First-principles data

Compound	Symmetry	lab value	Method	Result
cubic Rb₂LiLaBr₆	No. 225	Rb2LiLaBr6 (elpasolite, Fm-3m): density 3.9 g/cm³ (single crystal, Ce-doped)	r2SCAN	mass density 3.74 g/cm^3; energy relative to the most stable decomposition products 54 meV/atom; cohesive energy of the solid 3.55 eV atom⁻¹
hexagonal BaVSe3	P63/mmc	-	PBE	mass density 5.55 g/cm^3; energy relative to the most stable decomposition products 45 meV/atom; cohesive energy of the solid 4.24 eV atom⁻¹; electronic DOS g(EF) 0.76 per eV per atom
tetragonal SrPtSn₂Sb	No. 107	-	r2SCAN	mass density 8.00 g/cm^3; energy relative to the most stable decomposition products 64 meV/atom; cohesive energy of the solid 3.98 eV atom⁻¹; electronic DOS g(EF) 0.19 per eV per atom
half-Heusler ZrPtSn	-	-	r2SCAN+rVV10	mass density 10.45 g/cm^3; cohesive energy of the solid 6.30 eV atom⁻¹